transition-state theory on optB88-vdW//r²SCAN+rVV10 gives the reaction N-H* + MoO2Cl2 → N-MoOCl2(OH)* on TiN(111), with a full layer of NH in the places of the next N (0.93 nm² cell, gas at 10 Pa) (remark: r2SCAN+rVV10 missed its lab check on sticking probabilities) a common logarithm of the rate coefficient for the reverse process (per second) at 250 °C of 4.6.

transition-state theory on optB88-vdW//r²SCAN+rVV10 predicts that the reaction MoCl5 → MoCl4* + Cl* at a full inhibitor layer of benzenethiol (bound by PhSH → C6H5* + S* + ½ H2; 2.0 per nm²), less one molecule per cell, on bare (110) face of tungsten (10 Pa gas pressure, 1.48 nm² cell) (remark: not checked against measurements; from a constrained structure, not a true saddle; with estimated vibrations) has a common logarithm of the rate coefficient for the reverse process (per second) at 400 °C of 8.0 and a decadic logarithm of the reaction probability per incident molecule at 400 °C of 0.0.

transition-state theory on r²SCAN+rVV10 predicts that the reaction MoCl5 → MoCl4* + Cl* at a full inhibitor layer of butanethiol (bound by BuSH → C4H9S* + ½ H2; 5.7 per nm²) on bare (0001) face of ruthenium (10 Pa gas pressure, 1.57 nm² cell) (remark: not checked against measurements; each molecule is taken to wait as the bound ion; from a constrained structure, not a true saddle; the inhibitors move aside, over an unknown barrier; the top may be a constrained point on the way into the layer; with estimated vibrations) has a common logarithm of the rate coefficient for the reverse process (per second) at 400 °C of -2.8 and a decadic logarithm of the reaction probability per incident molecule at 400 °C of -8.2.

transition-state theory on rev-vdW-DF2//r²SCAN+rVV10 gives the reaction Mo-[C3H7Si]* + MoCl5 → Mo-MoCl4* + [C3H7Si]Cl at a full inhibitor layer of trichloro(propyl)silane (bound by Si(nPr)Cl3 → SiC3H7* + 3 Cl*; 2.0 per nm²) on bare (110) face of molybdenum (10 Pa gas pressure, 1.54 nm² cell) (remark: not checked against measurements; a higher saddle may lie on the way; from a constrained structure, not a true saddle; its electronic state is in doubt; other bonds change too; with estimated vibrations) a common logarithm of the rate coefficient for the reverse process (per second) at 400 °C of 5.6.